First-principles data

formula  space group  theory  remark  formation energy per atom [eV atom⁻¹]
MgIn5O8  F-43m  r²SCAN  -  -1.92
W₃GaC₂  P6₃/mmc, No. 194  LDA  doubtful: it includes the strain energy of another functional's geometry  0.08